Calculated properties

r²SCAN gives Na4Pt3 (P6/mmm) a hyperbolic bandwidth of 0.35 eV and an absorptive part ε_2 of the interband dielectric function averaged from 800 to 2500 nm of 20.

r2SCAN shifted to the HSE06 gap gives Cs4LiNp3O12 (Immm) an index of refraction for a-polarized light (589 nm) of 2.04, an index of refraction for b-polarized light (589 nm) of 2.02 and a n_c(589 nm) of 2.01.

r2SCAN+U gives Cs2MnSn3O8 (R3m) a calculated minimum direct band gap of 1.25 eV and a calculated electronic band gap E_g with SOC included of 1.25 eV.

r²SCAN predicts that BaPdZnSn2 (I-4m2) has a volume-normalized absorption cross section of a small nanosphere in water (400–700 nm) of 18 μm²/μm³ and a volume-normalized absorption cross section of a small nanosphere in water (700–1350 nm) of 8.8 μm²/μm³.

r²SCAN gives Hf3Ni2Zn3 (P-62m) an elastic tensor component C11 of 173 GPa, an elastic tensor component C12 of 102 GPa, an elastic tensor component C13 of 123 GPa, an elastic tensor component C33 of 166 GPa and an elastic tensor component C44 of 76.5 GPa.

r²SCAN gives InZr3S6 (P21/m) a minimum zirconium–sulfur bond distance d_min of 2.52 Å and a minimum indium–sulfur bond distance d_min of 2.93 Å.

r²SCAN gives CaPd2As (Pnma) an imaginary dielectric function ε_2 (interband only) at 0.5 eV of 32, an imaginary dielectric function ε_2 (interband only) at 0.75 eV of 26, an imaginary dielectric function ε_2 (interband only) at 1 eV of 19, an imaginary dielectric function ε_2 (interband only) at 1.25 eV of 14, an imaginary dielectric function ε_2 (interband only) at 1.5 eV of 14 and an imaginary dielectric function ε_2 (interband only) at 2 eV of 14.

HSE predicts that atacamite dicopper chloride trihydroxide has a calculated bandgap energy of 3.71 eV.

r²SCAN gives ErFeB4 (Pbam) a volume of 9.4 Å³/atom.

r2SCAN+rVV10 shifted to the HSE06 gap gives CsTmZnTe3 (Cmcm) (remark: 4f levels left out) a calculated absorption edge offset above E_g of 0.32 eV, a threshold energy for direct absorption of 10 per micrometer of 2.99 eV, an optical absorption coefficient for vertical transitions at a wavelength of 589 nm of 0.00 per μm and a η_max of an ideal 0.5 μm thick solar cell (direct transitions only) of 13.5 %.

r²SCAN predicts that Be2SeS (I-42d) has an energy separation between the two highest valence bands of 0.00 eV.

r²SCAN predicts that Ti3C2Sb (P63/mmc) has a wavelength of the dip in reflectivity of 530 nm and a dip reflectance of 40 %.